Compound	Functional	Remark	Result
a single Al adatom on monolayer 1T-ZrS2	PBEsol	the same calculation in r2SCAN+rVV10 missed its lab check on barriers	hopping diffusion barrier in the easiest direction 0.300 eV
single Re adatom on the Zn(0001) surface	PBEsol	the same calculation in r2SCAN+rVV10 missed its lab check on barriers; functionals disagree on its spin	hopping diffusion barrier in the easiest direction 1.161 eV
single Co atom adsorbed on the Pt(111) surface at 1/4 ML N coverage	r²SCAN+rVV10	not checked against measurements; a lower route may have been missed; the added element's arrangement is assumed	hopping diffusion barrier in the easiest direction 0.582 eV
isolated W adatom on Al(111) under 3% biaxial tensile strain	PBEsol	not checked against measurements; functionals disagree on its spin	hopping diffusion barrier in the easiest direction 0.746 eV; barrier for exchange with a surface atom 0.226 eV